{"formula": "(100) tetragonal ScRu4Sn3 surface", "sg": "I4/mmm", "case": "11.2 Å film", "xc": "r²SCAN", "surface energy per unit area [J m-2]": 1.7}
{"formula": "Ni3Cu2Ga", "sg": "P-3m1", "case": "(10-10) surface, 10.3 Å film", "xc": "HSE12s", "remark": "doubtful: it includes the strain energy of another functional's geometry", "surface energy per unit area [J m-2]": 1.9}
{"formula": "(100) monoclinic Mo5Ag surface", "sg": "P2/m", "case": "10.7 Å film", "xc": "EAM (force field)", "surface energy per unit area [J m-2]": 2.4}
{"formula": "(100) tetragonal PtCu3 surface", "sg": "I4/mmm", "case": "7.4 Å film", "xc": "rev-vdW-DF2", "remark": "doubtful: it includes the strain energy of another functional's geometry", "surface energy per unit area [J m-2]": 2.0}
{"formula": "(10-10) hexagonal TiV2 surface", "sg": "P63/mmc", "case": "8.7 Å film", "xc": "MEAM (force field)", "surface energy per unit area [J m-2]": 2.8}
{"formula": "(100) monoclinic CaZn3Ge2 surface", "sg": "C2/m", "case": "7.2 Å film", "xc": "HSE", "remark": "doubtful: it includes the strain energy of another functional's geometry", "surface energy per unit area [J m-2]": 0.8}
{"formula": "Y3Al", "sg": "Pm-3m", "case": "(111) surface, 10.9 Å film", "xc": "HSE12s", "remark": "doubtful: it includes the strain energy of another functional's geometry", "surface energy per unit area [J m-2]": 1.0}
{"formula": "LiInS2", "sg": "Pna21", "case": "(100) surface, 3.4 Å film", "xc": "HSE", "surface energy per unit area [J m-2]": 0.4}
{"formula": "(100) tetragonal ScZrS surface", "sg": "P4/nmm", "case": "7.2 Å film", "xc": "HSE", "remark": "doubtful: it includes the strain energy of another functional's geometry", "surface energy per unit area [J m-2]": 1.5}
{"formula": "(010) orthorhombic CdHg4SSe4 surface", "sg": "Imm2", "case": "4.3 Å film", "xc": "r2SCAN+D4", "surface energy per unit area [J m-2]": 0.3}
{"formula": "KBr3", "sg": "R-3m", "case": "(11-20) surface, 10.6 Å film", "xc": "GGA-PBEsol", "surface energy per unit area [J m-2]": 0.1}
{"formula": "(10-10) hexagonal Sc2HfZn6 surface", "sg": "P6/mmm", "case": "19.3 Å film", "xc": "GGA-PBEsol", "surface energy per unit area [J m-2]": 1.7}